Calculated properties

crystal  symmetry  case  theory  density of states within about 0.2 eV of the Fermi energy [states/eV per atom]  average Fermi velocity [10⁵ m/s]
β-molybdenum monoboride  Cmcm, orthorhombic  +1% biaxial strain in the (100) plane  TASK  0.414  6.183